At the rev-vdW-DF2 level, the band of the O-H stretch of OH bonded to Si (mixed with the O-H stretch of weakly hydrogen-bonded OH bonded to Si; the lower in wavenumber of 2 such; one mode per cell) at the reacting site before the step La-O-H* + HfCl4 → La-O-HfCl3* + HCl (earlier: LaCp3 binds at O-H and loses Cp as CpH, then H2O replaces the grafted group's Cp with OH, releasing CpH (twice)) on α-cristobalite SiO2(101) with 4.9 single silanols per nm² (1.6 nm² cell) (remark: such values missed their lab check in r2SCAN+rVV10; other bonds also changed, which the equation doesn't show) shows a harmonic frequency of 3630 cm⁻¹.